First-principles data

Task: estimate the HSE06 hybrid DFT result for Tl4O3 (space group P21/m) (carriers: both).
Answer: HSE06 minimum direct CB1–CB2 splitting near the CBM 0.04 eV, HSE06 minimum same-k energy spacing from the lowest conduction band to the next near the conduction band minimum (up to 5 eV) 0.04 eV, hole mass mh along the lowest-mass direction with the HSE06 hybrid functional 0.71 m0, HSE06 hole effective mass along the heaviest direction 0.96 m0, hole density-of-states effective mass (HSE06) 1.30 m0 and assured m*_DOS,h (HSE06) 1.22 m0

Task: estimate the HSE06 hybrid DFT result for NaInGeO4 (space group No. 62) (carriers: electrons).
Answer: HSE06 minimum direct CB1–CB2 splitting near the CBM 1.82 eV and HSE06 minimum same-k energy spacing from the lowest conduction band to the next near the conduction band minimum (up to 5 eV) 1.82 eV

Task: estimate the HSE06 hybrid DFT result for spinel zinc gallium oxide (space group No. 227) (remark: or more).
Answer: HSE06 minimum direct CB1–CB2 splitting near the CBM 3 eV

Q: What does HSE06 hybrid DFT give for zinc orthosilicate phase II (remark: or more)?
A: The HSE06 minimum direct CB1–CB2 splitting near the CBM is 3 eV.

Task: estimate the HSE06 hybrid DFT result for gallium oxide hydroxide (GaO(OH)) (space group No. 31) (remark: or more).
Answer: HSE06 minimum direct CB1–CB2 splitting near the CBM 3 eV

Task: estimate the HSE06 hybrid DFT result for ZrTeSe2 (space group No. 31) (carriers: both).
Answer: HSE06 minimum direct CB1–CB2 splitting near the CBM 0.00 eV, HSE06 minimum same-k energy spacing from the lowest conduction band to the next near the conduction band minimum (up to 5 eV) 0.00 eV, hole mass mh along the lowest-mass direction with the HSE06 hybrid functional 0.22 m0, HSE06 hole effective mass along the heaviest direction 3.50 m0, hole density-of-states effective mass (HSE06) 1.33 m0 and assured m*_DOS,h (HSE06) 1.33 m0

Task: estimate the HSE06 hybrid DFT result for HgZn3Te4 (space group No. 121) (carriers: both).
Answer: HSE06 minimum direct CB1–CB2 splitting near the CBM 1.02 eV, HSE06 minimum same-k energy spacing from the lowest conduction band to the next near the conduction band minimum (up to 5 eV) 1.02 eV, hole mass mh along the lowest-mass direction with the HSE06 hybrid functional 0.44 m0, HSE06 hole effective mass along the heaviest direction 0.45 m0, hole density-of-states effective mass (HSE06) 0.48 m0 and assured m*_DOS,h (HSE06) 0.48 m0

Task: estimate the HSE06 hybrid DFT result for BeGaNS (space group No. 160) (remark: or more).
Answer: HSE06 minimum direct CB1–CB2 splitting near the CBM 3 eV

Q: What does HSE06 hybrid DFT give for zinc indium telluride (ZnIn2Te4) (space group No. 82) (carriers: both)?
A: The HSE06 minimum direct CB1–CB2 splitting near the CBM is 0.23 eV, the HSE06 minimum same-k energy spacing from the lowest conduction band to the next near the conduction band minimum (up to 5 eV) is 0.23 eV, the hole mass mh along the lowest-mass direction with the HSE06 hybrid functional is 0.46 m0, the HSE06 hole effective mass along the heaviest direction is 0.56 m0, the hole density-of-states effective mass (HSE06) is 0.45 m0 and the assured m*_DOS,h (HSE06) is 0.45 m0.